With DD-PBE0 on HSE06 geometries, we obtain for Sr_{Hf}–Si_{Hf} in HfZrO4 (Pc) (polar orthorhombic phase, Hf and Zr in alternate (001) planes, charge -1, spin 1/2, about C1 symmetry, nucleus: Sr with 8 O at 2.35 to 2.93 Å, part of the defect, 4.54 Å from the atom with the most spin) (remark: this charge is never the stable one) a site spin magnetisation (Voronoi-cell integration) of 0.005 electrons.

Calculations on a Si atom (bonded to 2 H and 2 N) of intact adsorbed SiH2(NEt2)2 on pristine iridium (111) substrate (at a coverage of 0.63/nm²) with RPBE ΔSCF on r2SCAN+rVV10 geometries (remark: its lab check passed, but had no case like this; at best metastable, as a reacted form is lower; a charge-transfer final state, so the main line may lie higher) yield a Si 2p3/2 binding energy (referenced to the Fermi level, calibrated to one measured line) of 100.79 eV.

With r2SCAN+rVV10, we obtain for a short-circuited TaN(111)/Al0.86Sc0.14N(0001)/TaN(111) capacitor with a wurtzite film and Ta-terminated electrodes (8 cation layers thick, ordered alloy with zigzag minority-cation chains, rock-salt TaN strained to match the film, abrupt single-domain model, interface with the polarization pointing away from it) (remark: not checked against measurements; an electrode reconstructed) a density of atomic contacts across the interface between film-side Sc and electrode-side Ta of 6.6 per nm², a shortest Sc(film)–Ta(electrode) distance of 3.05 Å, a mean separation of film Sc and electrode Ta atoms in contact across the interface of 3.38 Å, a density of atomic contacts across the interface between film-side Al and electrode-side Ta of 26.3 per nm², a shortest Al(film)–Ta(electrode) distance of 3.05 Å and a mean separation of film Al and electrode Ta atoms in contact across the interface of 3.22 Å.

With PBE0-D3(BJ)/SMD//B3LYP-D4, we obtain for the Al-N bond cleavage of cluster Al(OH)2(H2O)-NHAl(OH)2(H2O) (modelling AlN) by aqueous oxalic acid (with 3 extra explicit water molecules and 1 M etchant, route where the new group first attaches to the metal) (remark: this method missed its lab check; the metal has fewer neighbors than in many solids, so may react far more easily than its film; the metal may hold too few waters; ωB97M-V's barriers on metals are below measured ones; forms with a further bridge, which can be much lower, were left out) a ΔG‡ at 25 °C (maximum rise in G from the reactants or any prior minimum) of 76.6 kJ/mol and a decadic logarithm of the Eyring–Polanyi rate per bond in s⁻¹ at 25 °C with etchant at 1 mol dm⁻³ of -0.6.

With PBEsol on HSE06 geometries, we obtain for Va_{O}–La_{Hf} in zircon-type HfSiO4 (charge 0, spin 1/2, about Cs symmetry, nucleus: O with 1 Si at 1.61 Å and 2 Hf at 2.21 to 2.25 Å, 1.61 Å from the atom with the most spin) (remark: this charge is never the stable one) an isotropic part of the ¹⁷O hyperfine tensor of -52.5 MHz, a ¹⁷O anisotropic hfi parameter (A∥ − a)/2 of -13.7 MHz, a ¹⁷O quadrupole coupling constant of 3.37 MHz and a site spin magnetisation (Voronoi-cell integration) of 0.089 electrons.

With r2SCAN ΔSCF on r2SCAN+rVV10 geometries, we obtain for a surface Ti atom (bonded to 6 O; 1.5 Å below the adsorbate-free surface's top heavy atom) beside intact adsorbed Hf(NMe2)4 on surface-hydroxylated anatase TiO2(001) (4.7 OH_t/nm²) (at a coverage of 0.78/nm²) (remark: its lab check passed, but had no case like this; the real surface's full reconstruction is left out; at best metastable, as a reacted form is lower; less sure for a transition metal in a compound) an initial-state contribution to the Ti 2p3/2 core-level shift relative to the substrate peak of -0.20 eV.

Calculations on an H atom (neighbours Ga at 1.73 Å (which has 3 O), In at 1.91 Å (3 O); nearest O at 2.58 and 2.66 Å) at an O vacancy holding one H (charge 0; as H on metal; the missing O was bonded to 2 In and 1 Ga; nearest metals In at 1.7 Å, Ga at 2.0 Å, In at 2.2 Å, Zn at 3.8 Å and In at 3.9 Å) in amorphous In-Ga-Zn oxide (In:Ga:Zn = 2:1:1) with r2SCAN (remark: a learned potential made the glass; it may ionize in a larger cell; this form is never the stable one in HSE06) yield a s-like net spin within the atom's PAW radius of 0.057 electrons.

Calculations on an O atom (of a hydroxyl; neighbours Zn at 1.91 Å (which has 4 O), Zn at 1.94 Å (4 O), Zn at 2.13 Å (5 O); H at 0.994 Å; 0.99 Å from the defect) at interstitial H (charge -1; as a hydroxyl; nearest metals Zn at 2.0 Å, Zn at 2.3 Å, Zn at 2.5 Å, Zn at 2.5 Å and Zn at 2.8 Å) in amorphous indium zinc oxide with an atomic In:Zn ratio of 1:5 with r2SCAN (remark: such values missed their lab check; a learned potential made the glass; it may ionize in a larger cell; metals trap two of the electrons, and in HSE06 such forms are almost never as stable as charge +1; the sign means little, as η is near 1) yield a ¹⁷O quadrupolar coupling constant C_Q of -4.68 MHz and an electric-field-gradient (EFG) asymmetry η of 0.88.

Calculations on a C atom (in a molecule with no bond to the surface; bonded to 3 H and N; one of 4 alike) of intact adsorbed SiH2(NMe2)2 on α-cristobalite SiO2(101) with 4.9 Q³ silanols/nm² (at a coverage of 0.61/nm²) with r2SCAN on r2SCAN+rVV10 geometries yield a Bader atomic charge q(C) in the electronic ground state of 0.32 e, a Q_Bader of C (final state, incl. core-hole charge) of -0.77 e, a change in adsorbate Bader electron population from the ground state to the core-hole state (overestimates electron transfer) of 0.06 and an initial-state ΔBE(C 1s) range across like atoms (max − min) of 0.18 eV.

Calculations on the reaction CH3* + H* → CH4(g) (recombinative desorption) at two bonded surface atoms (In-CH3 and P-H) on otherwise clean InP(111)A-2×2 (1.80 nm² surface cell) with HSE06-D3(BJ)//r2SCAN+rVV10 (remark: not checked against measurements) yield an energy change of reaction, final state = separated products of -0.25 eV, a pre-desorption reaction energy (to adsorbed products) of -0.42 eV and an energy required to desorb the gaseous product of 0.17 eV.

With LAK + Landauer transport, we obtain for the B-doped Σ9 (114)[1-10] symmetric tilt grain boundary in fcc Rh (interstitial impurity, 0.82 impurity atoms per nm²) (remark: the same calculation in r2SCAN missed its lab check on pure metals' clean boundaries; may not be converged) a solute-induced increase in specific grain boundary resistance of 0.022 fΩ m², an ASR (area-specific resistance) of 0.421 fΩ m², a mean electron reflection probability of 50.2 % and a specific Landauer conductance (per unit area) of 1.192 ×10¹⁵ S/m².

Calculations on the antipolar Pbca phase of Hf0.5Zr0.5O2 with Sc substituted on 12.5% of the cation sites and 3.12% of the O sites vacant for charge compensation (in-plane lattice fixed to the polar phase's (111) plane at -2% biaxial strain, most stable orientation of this phase, one Hf14Zr14Sc4O62 special quasirandom structure) with r2SCAN+rVV10 yield an effective coordination number (ECN) of O of 3.4 and a mean bond length around O of 2.121 Å.

Calculations on CF2 on clean sphalerite-structure ZnS(110) (intact molecule, surface coverage 0.82 nm^-2) with r2SCAN+rVV10 (remark: a bond of the surface opens) yield a deformation energy of the surface of 1.36 eV, an adsorbate strain energy (distortion/interaction analysis) of 0.23 eV, an E_int between the deformed adsorbate and surface of -2.55 eV, a nonlocal dispersion contribution to the adsorption energy of -0.19 eV, a zero-point vibrational energy difference upon adsorption of 0.08 eV and a maximum harmonic frequency of the adsorbate of 1015 1/cm.

Calculations on F on O's site in amorphous In-Zn oxide (In:Zn = 1:2) (at an O site originally bonded to Zn at 1.88 Å, Zn at 1.92 Å, Zn at 1.94 Å, Zn at 2.12 Å) with HSE06 (remark: a learned potential made the glass; not checked against measurements; one site in one model) yield a Fermi level, counted upwards from the conduction band minimum, at which the ion takes two electrons and parts into a neutral O vacancy and a distant ion (charge +1) of 0.69 eV.

With r2SCAN, we obtain for an In atom (bonded to 5 O; to 6 O without the defect; 2.74 Å from the defect) at an O vacancy with one H 2.5 Å away (charge -1; as H on metal; the missing O was bonded to 4 In; the metals nearest to the vacant site are In at 1.9 Å, In at 2.0 Å, In at 2.5 Å, In at 2.7 Å and Ga at 3.6 Å) in amorphous InGaZnO4 of low density (5.53 g/cm³) (remark: not checked against measurements; a learned potential made the glass; metals trap two of the electrons, and in HSE06 such forms are almost never as stable as charge +1; includes a lasting rearrangement of the glass; without the cell's charged background, about 0.2 eV higher per unit of positive charge; with the core hole its sign may differ) an initial-state In 1s binding energy relative to the average for indium in the defect-free film of -0.20 eV and an In 1s binding energy shift in the initial-state approximation, relative to the same atom without the defect of -0.12 eV.

Calculations on Ge diffusion by exchange with a vacancy in ScAl (Pm-3m) (substitutional on the Al site, paired with V_Al) with optB86b-vdW on r2SCAN geometries (remark: not checked against measurements) yield a binding energy of the solute–vacancy pair (positive values mean binding) of 0.28 eV.

Calculations on the band of the O-H stretch of hydrogen-bonded OH bonded to two Hf (one mode per cell) at the reacting site before the step O-H* + RuCp2 → O-Ru(C5H5)* + CpH on (-111) facet of monoclinic HfO2 hydroxylated to 2.3 terminal and 2.3 bridging OH sites per nm² (cell area 1.3 nm²) with PBEsol (remark: such values missed their lab check in r2SCAN+rVV10) yield a harmonic frequency of 2691 1/cm.

Calculations on Hf_{Si}–Ge_{Si} in beta-Si3N4 (M_tot = 1 μ_B at q = -1, M_tot = 0 μ_B at q = -2, metastable state at q = -2) with r2SCAN (remark: one charge is never the lowest (negative U)) yield a total mass-weighted distortion ΔQ (-1/-2) of 2.17 amu^½ Å and a largest shift in atomic position between the relaxed -1 and -2 charge states of 0.22 Å.

With DD-RSH-CAM, we obtain for the Mo_{i} defect in Al7BN8 (Cm) (chemically ordered alloy) (remark: a lower state may be missing; less sure for a partly filled d or f shell; a charge may not be stable; the carriers may be the host's own; this method missed its lab check) a (-1/-2) charge transition level above the VBM of 5.07 eV, a (-1/-2) charge transition level below the CBM of 0.82 eV, a (-2/-3) charge transition level above the VBM of 5.26 eV and a (-2/-3) charge transition level below the CBM of 0.63 eV.

With transition-state theory on RPBE with PBEsol's prefactor, we obtain for a lone Co adatom on the Ti-alloyed Ta(110) surface, with Ti in 25% of top-layer sites (remark: not checked against measurements; functionals disagree on its spin; the added element's arrangement is assumed) a hopping rate per path in the easiest direction at 25 °C of 1800 s⁻¹, a hopping rate per path in the easiest direction at 100 °C of 120000 s⁻¹, a hopping rate per path in the easiest direction at 250 °C of 1.4e+07 s⁻¹ and a hopping rate per path in the easiest direction at 400 °C of 1.9e+08 s⁻¹.

Calculations on the etch step (*Ge)(*Si)SiH2 → the surface without it + SiH2(g) (SiH2 leaving; once the site has reacted with 1 H2) on (100)-oriented Si0.5Ge0.5 with a 2×1 surface whose dimer atoms each carry one H (at the Si that starts bonded to H at 1.49, H at 1.49, Si at 2.35 and Ge at 2.39 Å, whose 2.39 Å bond breaks, whose 2.35 Å bond breaks, 1.22 nm² cell) with r2SCAN+rVV10 (remark: this method missed its lab check on barriers; no saddle was found; one random arrangement of the alloy) yield a reaction barrier height of 4.79 eV.

Calculations on Ni at the Rh(111)‖3C-SiC(111) coincidence interface, SiC being Si-terminated (solute on an Rh site, 1.0 Å from the interface, 0.75 nm²/solute, 4:3 matched surface cells, rotated 30°, SiC strained by 0.7%/0.7%) with r2SCAN (remark: not checked against measurements; an idealized interface, with no sites tried inside the SiC) yield an E_seg relative to a substitutional site in bulk Rh (negative if bound) of -0.10 eV.

With rev-vdW-DF2, we obtain for one indium atom incorporated on the silicon sublattice of NiSi at 1.6 Å below the Ni/Si-terminated (010) face (lattice parameters b < a < c) (remark: this method missed its lab check on pure metals; metastable, as a structure with a displaced host atom lies lower) a substitution energy E_sub with InH3 gas minus 3/2 H2 as the In reservoir and solid Si as the Si reservoir of -0.65 eV and a segregation energy ΔE_seg referenced to a like site 5.0 Å beneath the surface (negative values favour this site) of 0.06 eV.

With r2SCAN, we obtain for Cu3Pt (Pm-3m) (L1₂ structure) a copper (Cu) Bader charge on the site next to 8 Cu and 4 Pt of 0.22 e and a Pt Bader charge in its PtCu_12 coordination unit of -0.67 e.

Calculations on the reaction TiCp2* → Ti(Cp)* + (Cp)* on Si-terminated C49-TiSi2(021) (axes a < c < b) with harmonic transition-state theory on r2SCAN+rVV10//rev-vdW-DF2 (remark: the same calculation in rev-vdW-DF2 missed its lab check on barriers) yield a log10 kb (s⁻¹ per site, unit coverages) at 300 °C of 1.1.

Calculations on an O atom (bonded to 3 W of the surface) of the adsorbed product of the step OH* → O* + H* (earlier: OH is adsorbed alone) on pristine tungsten (110) substrate (at a coverage of 0.88/nm²) with r2SCAN on r2SCAN+rVV10 geometries (remark: the product may have lower forms) yield a Bader atomic charge q(O) in the electronic ground state of -1.15 e, a Q_Bader of O (final state, incl. core-hole charge) of -0.78 e and a change in adsorbate Bader electron population from the ground state to the core-hole state (overestimates electron transfer) of 0.63.

With PBEsol + defect scattering theory, we obtain for Va_{Lu}–O_{i} in LuSi (Cmcm) (remark: not checked against measurements; probably only metastable against splitting into two defects) a direction-averaged residual resistivity per atomic percent in the dilute limit of 66.3 μΩ cm per at.%.

Calculations on an extra Ge atom in silicon-rich hydrogenated amorphous silicon nitride (SiN:H) with 13% H (Fermi level at mid-gap) with r2SCAN+rVV10 on r2SCAN geometries (remark: not checked against measurements; the glass is a bond-switching model; no lower charge was tried) yield a preferred charge state of 0.00 e.

With HSE06 on r2SCAN geometries, we obtain for an In atom (bonded to 5 O; 3.88 Å from the defect) at an O vacancy (charge +2; the missing O was bonded to 1 In and 2 Ga; nearest metals Ga at 2.1 Å, Ga at 2.2 Å, In at 2.8 Å, In at 3.4 Å and In at 3.5 Å) in amorphous oxide with a metal composition of In:Ga:Zn = 3:1:1 (remark: such values missed their lab check, which had only other elements; a learned potential made the glass) a ¹¹⁵In C_Q of 153 MHz.

Calculations on an O vacancy with added 2 F near the interface of SiO2 on relaxed Si0.25Ge0.75(001) (0.0 Å into the amorphous SiO2 from interface 1) with HSE06 (remark: one site in one model; shallow levels aren't counted) yield a charge state with the lowest formation energy at every Fermi level in the Si0.25Ge0.75 gap of 0.00 e.

Calculations on the reaction P=O + H2 → P(H)-OH of one molecule with one P=O bond in phosphosilicate glass with one P to eight Si (modelled as Si32P4O74) (at one 1.46 Å bond picked for a low transition state, with the attacked P bonded to 4 O, and the double bond's O to 1 P) with r2SCAN+rVV10 (remark: this method missed its lab check on reaction energies; the glass is a bond-switching model) yield a G(products) − G(reactants) at 25 °C with each gas at 1 bar of 1.52 eV, a G(products) − G(reactants) at 400 °C with each gas at 1 bar of 2.00 eV and a G(products) − G(reactants) at 900 °C with each gas at 1 bar of 2.64 eV.

With r2SCAN ΔSCF on r2SCAN+rVV10 geometries, we obtain for a C atom (bonded to H, O and 2 C) of intact adsorbed AlMe2(OiPr) on pristine aluminum (111) substrate (at a coverage of 0.91/nm²) (remark: its lab check passed, but had no case like this) a C 1s binding energy (referenced to the Fermi level, calibrated to one measured line) of 286.74 eV.